Simulation summary

the rhombohedral Ga2AlBAs4 (11-20) surface [R3m, no. 160] (3.9 Å film) was studied in LDA, where its CBM depth below vacuum equals 3.89 eV.